DFT results

compound & case & functional & distance from Mg to Ga (the 4th to 6th nearest Ga) [Å] & stretching force constant between Mg and Ga (the 4th to 6th nearest Ga) [eV/Å²] \\
\hline
wurtzite gallium nitride & magnesium interstitial (Mg$_{\mathrm{i}}$), in the q = +2 charge state & DFT-PBEsol & 2.57 & 5.0 \\